First-principles data

crystal; symmetry; method; result
CaAu8; I4/mmm; r²SCAN; "number of electrons in occupied 5d states per Au atom 9.8; centre of gravity of the occupied Au 5d states with respect to the Fermi energy -4.41 eV"
NaSnSbBr₆; P4₂nm, no. 102; r2SCAN+rVV10; heat of formation -0.93 eV atom⁻¹